Tl2Cu2SnBr6 (C2/m, No. 12) was studied in r2SCAN+rVV10, where its electron mass (at 10° from a) equals 1.3 m_e and its electron mass (across that direction) equals 0.32 m_e.
Ra2PoO (P4/nmm) was studied in r2SCAN+rVV10, where its electron mass (in the ab plane) equals 0.29 m_e and its electron mass (along c) equals 0.85 m_e.
Na3Ag3CdCl8 (R-3m, No. 166) was studied in r2SCAN, where its electron mass (in the ab plane) equals 0.40 m_e and its electron mass (along c) equals 0.39 m_e.
Rb5PuO4 (P-1, No. 2) was studied in r2SCAN+rVV10, where its electron mass (normal to the ab plane) equals 0.24 m_e, its electron mass (along a) equals 0.75 m_e and its electron mass (along b) equals 0.87 m_e.
Within r2SCAN+rVV10, Na3HoI6 (C2, No. 5) is found to have an electron mass (at 12° from the normal to the bc plane) of 1.1 m_e, an electron mass (at 12° from c) of 1.5 m_e and an electron mass (along b) of 1.5 m_e.
Si(SeO3)2 (P2_1/c, No. 14) was studied in r2SCAN, where its electron mass (at 2° from c) equals 0.90 m_e, its electron mass (at 2° from the normal to the bc plane) equals 4.0 m_e and its electron mass (along b) equals 5.9 m_e.
Within r2SCAN, Li4TiSe4 (I-42m, No. 121) is found to have an electron mass (in the ab plane) of 1.1 m_e and an electron mass (along c) of 4.0 m_e.
Within r2SCAN, BaAl2Ti2O8 (P-3, No. 147) is found to have an electron mass (in the ab plane) of 8.1 m_e and an electron mass (along c) of 22 m_e.
Within r2SCAN+rVV10, RbPaSe2Cl (P2_1/m, No. 11) is found to have an electron mass (along b) of 7.3 m_e and an electron mass (along c) of 46 m_e.
Within r2SCAN+rVV10, RbCdSbBr6 (P312) is found to have an electron mass (in the ab plane) of 1.2 m_e and an electron mass (along c) of 0.96 m_e.
Within r2SCAN+U, NaV2O4 (Pmc2_1, No. 26) is found to have an electron mass (along c) of 6.2 m_e and an electron mass (along a) of 7.8 m_e.
Within r2SCAN, Ca(AsF6)F (P-1, No. 2) is found to have an electron mass (at 10° from [011]) of 0.95 m_e, an electron mass (at 6° from [11−1]) of 1.1 m_e and an electron mass (at 22° from the normal to the bc plane) of 1.2 m_e.
CuNiF6 (R-3, No. 148) was studied in r2SCAN+U, where its electron mass (in the ab plane) equals 22 m_e and its electron mass (along c) equals 22 m_e.
In2SiClF5 (I4mm, No. 107) was studied in r2SCAN, where its electron mass (in the ab plane) equals 1.5 m_e and its electron mass (along c) equals 0.35 m_e.
Within r2SCAN, CsRb2Tl3F6 (C2/m, No. 12) is found to have an electron mass (at 16° from [10−1]) of 0.40 m_e, an electron mass (along b) of 0.54 m_e and an electron mass (at 26° from [101]) of 0.58 m_e.
Within r2SCAN+U+rVV10, K2MnI2Br2 (C2/m, No. 12) is found to have an electron mass (along b) of 0.62 m_e, an electron mass (at 14° from the normal to the bc plane) of 12 m_e and an electron mass (at 14° from c) of 13 m_e.